Simulation summary

Crystal & Case & Theory & Closest O-Mo approach [angstrom] & O solute Bader net charge [e] & Atomic volume of the O solute (Voronoi) [Å^3] \\
\hline
interstitial O in a bcc Mo Σ27 (1 -4 1)/(-11 -4 5) asymmetric GB with 35.4° misorientation & MLIP stability rank 36/87 (rank 1 most stable), solute coverage 0.79 atoms/nm² & r²SCAN & 1.92 & -1.21 & 13.0 \\